Li2AgBi3Se6 in C2/m, No. 12
functional: r²SCAN
energy above hull: 0.0 meV/atom
cohesive energy: 2.99 eV/atom
density: 6.89 g/cm³
formation energy with spin-orbit coupling: -0.581 eV/atom

Rb2CuCl3 in Pnma, No. 62
functional: r²SCAN+rVV10
distance to the next valence band: 0.00 eV

RaMnF4 in Cmc21
functional: r²SCAN+U
mean Bader basin volume (Ra): 27.6 Å³
mean Bader basin volume (Mn): 10.0 Å³
mean Bader basin volume (F): 15.5 Å³

Ca11ZnSb9 in Iba2
functional: r²SCAN+rVV10
states at the Fermi level per eV per atom of its element (Ca 3d): 0.086
states at the Fermi level per eV per atom of its element (Zn 3d): 0.012
states at the Fermi level per eV per atom of its element (Sb 5s): 0.011
states at the Fermi level per eV per atom of its element (Sb 5p): 0.34

Cu2Au5In in I4/mmm, No. 139
functional: r²SCAN
remark: metallic, and in good metals electrons carry most of the heat
bulk over shear modulus: 5.17
longitudinal sound speed: 3.41 km/s
transverse sound speed: 1.34 km/s
mean sound speed: 1.52 km/s
Debye temperature: 177 K
minimum lattice thermal conductivity: 0.52 W/(m K)

CaTiTa(PO4)3 in R3c
functional: r²SCAN+U
field gradient Vzz (P): -1.83 ×10²¹ V/m²
field gradient's asymmetry (P): 0.64

Zr6C5O in C2/m, No. 12
functional: r²SCAN
shear modulus: 173 GPa
Young's modulus: 413 GPa
Poisson ratio: 0.20
density: 6.68 g/cm³
hydrostatic bulk modulus: 227 GPa
universal anisotropy index: 0.02

Fe2IrPt8 in C2/m, No. 12
functional: r²SCAN
mean Bader basin volume (Fe): 9.5 Å³
mean Bader basin volume (Ir): 15.2 Å³
mean Bader basin volume (Pt): 16.0 Å³

Cs3ZnMn2Cl9 in R3m, No. 160
functional: HSE
calculated band gap: 4.56 eV

Hg2CrPaO6 in R-3, No. 148
functional: r²SCAN+U
mean Bader charge (Hg): 1.02 e
mean Bader charge (Cr): 1.93 e
mean Bader charge (Pa): 2.94 e
mean Bader charge (O): -1.15 e

C17H15NO5 in P-1, No. 2
functional: r²SCAN+rVV10
electrons per atom (filled shells, N 2p): 1.8
band centre from the valence band top (filled shells, N 2p): -8.66 eV

Ag2Ga5 in R-3m, No. 166
functional: r²SCAN
width of hyperbolic range: 0.00 eV
mean interband ε2 from 800 to 2500 nm: 89